DFT-HSE06 run on beta-trisilicon tetranitride (P6_3/m, hexagonal), O_i, ground-state structure at each charge state q (remark: the supercell may bias an open shell's anisotropy; not checked against measurements) finished: lowest principal value of the elastic dipole tensor for q = +1, EF = E_VBM (positive = expansive) = 7.1 eV, median eigenvalue of Pij for q = +1 and EF = Ev (positive = lattice expansion) = 16.0 eV, largest elastic dipole eigenvalue at charge +1, Fermi energy at the valence-band maximum (positive if the lattice expands) = 26.1 eV
DD-r²SCAN run on AlN (aluminium nitride), Cr_Al, ground-state structure at each charge state q (remark: not checked against measurements) finished: lowest principal value of the elastic dipole tensor for q = +1, EF = E_VBM (positive = expansive) = -2.0 eV, median eigenvalue of Pij for q = +1 and EF = Ev (positive = lattice expansion) = -2.0 eV, largest elastic dipole eigenvalue at charge +1, Fermi energy at the valence-band maximum (positive if the lattice expands) = 5.8 eV
DFT-PBEsol run on 4H-carborundum (P6_3mc, hexagonal), Fe_i, ground-state configuration along the migration path (remark: a rival form or path lies close; the supercell may bias an open shell's anisotropy; not checked against measurements) finished: lowest principal elastic dipole moment at charge 0 (positive sign: defect expands the lattice) = 11.4 eV, second-largest principal component of the elastic dipole tensor for charge state 0 (positive if the defect expands the lattice) = 13.4 eV, largest principal value of the elastic dipole tensor in charge state 0 (positive for lattice expansion) = 13.4 eV
DFT-HSE06 run on monoclinic hafnium dioxide (P2_1/c, monoclinic), F_O–V_O center, ground-state structure at each charge state q (remark: not checked against measurements) finished: lowest principal value of the elastic dipole tensor for q = -1, EF = E_VBM (positive = expansive) = -3.4 eV, median eigenvalue of Pij for q = -1 and EF = Ev (positive = lattice expansion) = -0.6 eV, largest elastic dipole eigenvalue at charge -1, Fermi energy at the valence-band maximum (positive if the lattice expands) = 7.6 eV
DFT-r2SCAN run on C (carbon) (Fd-3m, cubic), Y_C, ground-state structure at each charge state q (remark: the spin is unsure) finished: lowest principal value of the elastic dipole tensor for q = +1, EF = E_VBM (positive = expansive) = 34.4 eV, median eigenvalue of Pij for q = +1 and EF = Ev (positive = lattice expansion) = 47.1 eV, largest elastic dipole eigenvalue at charge +1, Fermi energy at the valence-band maximum (positive if the lattice expands) = 64.0 eV
DFT-r2SCAN run on α-quartz silicon(IV) oxide, F_O–F_O center, ground-state structure at each charge state q (remark: the pair may not be bound; not checked against measurements) finished: lowest principal value of the elastic dipole tensor for q = +2, EF = E_VBM (positive = expansive) = -7.1 eV, median eigenvalue of Pij for q = +2 and EF = Ev (positive = lattice expansion) = -2.9 eV, largest elastic dipole eigenvalue at charge +2, Fermi energy at the valence-band maximum (positive if the lattice expands) = 2.6 eV
DFT-HSE06 run on monoclinic zirconium oxide (P2_1/c, monoclinic), W_Zr, ground-state structure at each charge state q (remark: the supercell may bias an open shell's anisotropy; not checked against measurements) finished: lowest principal elastic dipole moment at charge 0 (positive sign: defect expands the lattice) = -6.0 eV, second-largest principal component of the elastic dipole tensor for charge state 0 (positive if the defect expands the lattice) = -5.4 eV, largest principal value of the elastic dipole tensor in charge state 0 (positive for lattice expansion) = -2.8 eV
DD-r²SCAN run on Si (elemental silicon), Zn_Si–Na_i center, ground-state structure at each charge state q finished: lowest principal value of the elastic dipole tensor for q = -1, EF = E_VBM (positive = expansive) = 9.4 eV, median eigenvalue of Pij for q = -1 and EF = Ev (positive = lattice expansion) = 9.4 eV, largest elastic dipole eigenvalue at charge -1, Fermi energy at the valence-band maximum (positive if the lattice expands) = 10.0 eV
DFT-PBEsol run on L12 scandium trialuminide, P_Sc (remark: not checked against measurements) finished: P_min, lowest principal value of the elastic dipole tensor Pij (P > 0 for expansion) = -0.6 eV, intermediate principal elastic dipole component (sign convention: positive = expansive) = 3.6 eV, elastic dipole tensor, max. principal value (> 0 for expansion) = 3.6 eV
DD-r²SCAN run on GaN (gallium mononitride), W_i, ground-state configuration along the migration path (remark: the supercell may bias an open shell's anisotropy; not checked against measurements) finished: lowest principal value of the elastic dipole tensor for q = +3, EF = E_VBM (positive = expansive) = 17.9 eV, median eigenvalue of Pij for q = +3 and EF = Ev (positive = lattice expansion) = 31.6 eV, largest elastic dipole eigenvalue at charge +3, Fermi energy at the valence-band maximum (positive if the lattice expands) = 31.7 eV
DFT-HSE06 run on alpha-Al2O3 (R-3c), Nb on Al's site, in its lowest form at each charge (remark: the supercell may bias an open shell's anisotropy; not checked against measurements) finished: lowest principal elastic dipole moment at charge 0 (positive sign: defect expands the lattice) = 15.2 eV, second-largest principal component of the elastic dipole tensor for charge state 0 (positive if the defect expands the lattice) = 17.8 eV, largest principal value of the elastic dipole tensor in charge state 0 (positive for lattice expansion) = 17.8 eV
DFT-HSE06 run on MgO (magnesium monoxide), Ge_i, ground-state configuration along the migration path (remark: not checked against measurements) finished: lowest principal value of the elastic dipole tensor for q = +2, EF = E_VBM (positive = expansive) = 27.5 eV, median eigenvalue of Pij for q = +2 and EF = Ev (positive = lattice expansion) = 27.5 eV, largest elastic dipole eigenvalue at charge +2, Fermi energy at the valence-band maximum (positive if the lattice expands) = 39.8 eV